DFT results

ordered Pb4SnSe3Te0.5S1.5 [Pm] was studied in r²SCAN (remark: doubtful: it includes the strain energy of another functional's geometry), where its ΔE_mix vs. R3m Pb4SnSe3Te2 and R3m Pb4SnSe3S2 equals 8.075 meV per atom.